Compound, Functional, Remark, Result
the Σ19 (331)[1-10] symmetric tilt grain boundary in rock-salt ZrN, DFT (r2SCAN), not checked against measurements, "ideal fracture energy referenced to plain, relaxed crystal surfaces 3.09 J m⁻²; energy per unit area to cleave the defect-free crystal along the boundary planes 5.28 J m⁻²"
Σ17 STGB with boundary plane (223) and tilt axis [1-10] in cubic rock-salt TiC, DFT-PBEsol, not checked against measurements; a lower structure may exist, ideal work of separation 5.69 J m⁻²